Simulation summary

When a tetragonal CuInS2 (110)/cubic AlP (110) junction is calculated with r2SCAN+rVV10 with dielectric-dependent hybrid r2SCAN band edges (remark: this method missed its lab check), the CBO (CuInS2 − AlP) is -0.81 eV.